## tetragonal VCoAl₂ in No. 123
r2SCAN results
quadrupole coupling size (Co): 39.1 MHz
highest NQR line (Co): 8.37 MHz
field gradient Vzz (Al): -0.77 ×10²¹ V/m²
field gradient's asymmetry (Al): 0.05
quadrupole coupling size (Al): 2.74 MHz
highest NQR line (Al): 0.820 MHz

## hexagonal PrRh₆Ge₄ in No. 187
r2SCAN results
absorption of a small sphere in water (400 to 700 nm): 14 μm²/μm³
absorption of a small sphere in water (700 to 1350 nm): 4.3 μm²/μm³

## triclinic BaAg₂GaF₈ in No. 2
r2SCAN results
mean Bader charge (Ag): 1.05 e
mean Bader charge (Ba): 1.74 e
mean Bader charge (Ga): 2.19 e
mean Bader charge (F): -0.75 e

## hexagonal Mg₄RhIrIn₂ in No. 187
r2SCAN results
mean Bader basin volume (Mg): 6.9 Å³
mean Bader basin volume (Rh): 36.2 Å³
mean Bader basin volume (Ir): 39.8 Å³
mean Bader basin volume (In): 25.1 Å³

## Sr2AgO3 in Immm
r2SCAN results
mean Bader charge (Ag): 0.75 e
mean Bader charge (Sr): 1.57 e
mean Bader charge (O): -1.30 e

## tetragonal Sr₂RuNbO₆ in No. 123
r2SCAN results
mean spins with what they induce (Ru): 1.14 μB

## orthorhombic YMgTiS₄ in No. 74
r2SCAN results
hole mass (along a): 2.8 m_e
hole mass (along b): 4.6 m_e
hole mass (along c): 7.3 m_e

## rhombohedral Ta₂Be₁₇ in No. 166
r2SCAN results
remark: metallic, and in good metals electrons carry most of the heat
bulk over shear modulus: 0.88
longitudinal sound speed: 8.52 km/s
transverse sound speed: 5.72 km/s
mean sound speed: 6.25 km/s
Debye temperature: 902 K
minimum lattice thermal conductivity: 2.6 W/(m K)

## tetragonal K₄Ag₃Br₁₀ in No. 139
r2SCAN+rVV10 results
resistivity times mean free path along worst axis: 870 ×10⁻¹⁶ Ω m²

## K3Sc2TiTe6 in C2/m
r2SCAN+rVV10 results
largest spin moment within a sphere: 0.92 μB

## monoclinic TlSr₅I₅ in No. 12
r2SCAN+rVV10 results
theoretical least direct gap: 0.57 eV
theoretical band gap with spin-orbit coupling: 0.35 eV

## monoclinic Pb₂NpTeO₈ in No. 14
r2SCAN results
field gradient Vzz (Pb): -22.5 ×10²¹ V/m²
field gradient's asymmetry (Pb): 0.99
field gradient Vzz (Te): -9.93 ×10²¹ V/m²
field gradient's asymmetry (Te): 0.34

## monoclinic C₈H₁₈N₄O₆ in No. 14
r2SCAN+rVV10 results
hole mass (along a): 9.7 m_e
hole mass (along b): 29 m_e
hole mass (normal to the ab plane): 37 m_e

## tetragonal NbRhAuZn in No. 99
r2SCAN results
interband ε2 (3 eV): 14
interband ε2 (5 eV): 9.1

## triclinic KSnSe₃ in No. 2
r2SCAN+rVV10 results
hole mass (at 4° from c): 0.64 m_e
hole mass (at 22° from [1−10]): 2.6 m_e
hole mass (at 13° from the normal to the bc plane): 3.3 m_e

## Tl3TaS4 in I-43m
r2SCAN+rVV10 results
mean electron effective mass: 1.10 m_e